1. α-B2O3, neutral interstitial B (B_i), 45-site supercell: PBE total spin magnetic moment of the cell 1 μ_B, largest local spin magnetic moment μ_spin 0.105 μ_B